α-Al2O3 (space group R-3c), nearest-neighbor O_i–La_Al pair, most favourable atomic arrangement for each defect charge by DFT-r2SCAN (remark: not checked against measurements) -> relaxation volume (charge state +1, electron reservoir at the VBM) 27.3 Å³, relaxation volume of the defect with charge +1, electron chemical potential at the CBM 35.3 Å³
(111) face of bare nickel, ordered monolayer of the thiol C8H18S (R-SH → RS* + ½ H2, R = octyl), areal density 3.85 nm⁻², 1-molecule supercell by BEEF-vdW on rev-vdW-DF2 geometries (remark: not checked against measurements) -> average reaction energy per adsorbate (uncoated surface and gas as reference, negative = favourable) -1.56 eV, work function of the unfunctionalized surface 5.28 eV